DFT results

- trigonal InSiTe3 (P-31m, No. 162): r2SCAN+rVV10 D_calc 5.56 g/cm³, decomposition energy (negative if stable) -39 meV per atom, E_coh 3.27 eV per atom
- PbSn7 (P-43m): DFT (r2SCAN) D_calc 5.96 g/cm³, decomposition energy (negative if stable) 36 meV per atom, E_coh 3.17 eV per atom, D(E_F) 0.05 per eV per atom
- hexagonal Y2In (P63/mmc, No. 194): DFT (r2SCAN) D_calc 5.70 g/cm³, decomposition energy (negative if stable) -1 meV per atom, E_coh 4.05 eV per atom, D(E_F) 0.82 per eV per atom
- monoclinic La6BiSe3 (P21/m, No. 11): DFT (r2SCAN) D_calc 6.33 g/cm³, decomposition energy (negative if stable) 106 meV per atom, E_coh 4.87 eV per atom, D(E_F) 0.55 per eV per atom
- orthorhombic Sc4BiS2 (Cmcm, No. 63): DFT (r2SCAN) D_calc 5.15 g/cm³, decomposition energy (negative if stable) 9 meV per atom, E_coh 4.96 eV per atom, D(E_F) 0.38 per eV per atom
- orthorhombic Ti3Rh5 (Pbam, No. 55): DFT (r2SCAN) D_calc 9.52 g/cm³, decomposition energy (negative if stable) -28 meV per atom, E_coh 5.99 eV per atom, D(E_F) 0.49 per eV per atom
- cubic Ca4Rh7Bi6 (Im-3m, No. 229): DFT (r2SCAN) D_calc 9.90 g/cm³, decomposition energy (negative if stable) -53 meV per atom, E_coh 4.09 eV per atom, D(E_F) 0.36 per eV per atom
- orthorhombic AuSb (Pmma, No. 51): r2SCAN+rVV10 D_calc 11.86 g/cm³, D(E_F) 0.44 per eV per atom
- cubic RhPS (P213, No. 198): r2SCAN+rVV10 D_calc 6.11 g/cm³, decomposition energy (negative if stable) 17 meV per atom, E_coh 5.02 eV per atom [lab value: RhPS (pyrite type): density = 6.14 g/cm³ (298 K, X-ray density)]
- hexagonal Ba8Zn7Tc(CO3)8F16 (P-6, No. 174): DFT (r2SCAN) D_calc 4.99 g/cm³, E_coh 5.26 eV per atom
- cubic Hf7RuO16 (Fm-3m, No. 225): r2SCAN0 D_calc 10.63 g/cm³, decomposition energy (negative if stable) 117 meV per atom
- MgIn2S4 (P4122): DFT (r2SCAN) D_calc 4.08 g/cm³, decomposition energy (negative if stable) -7 meV per atom, E_coh 3.65 eV per atom [lab value: MgIn2S4 (spinel, Fd-3m): density = 4.132 g/cm³ (X-ray density)]